First-principles data

r²SCAN gives gallium niobate (GaNbO4) [Pnc2] a calculated minimum direct band gap of 3.699 eV.

r2SCAN+D3(BJ)-ATM predicts that CdSnPAs [I212121] (+2% biaxial strain in the (100) plane, other dimensions held) has an E_strain of 8.689 meV per atom and an average in-plane stress (tensile positive) of 2.509 GPa.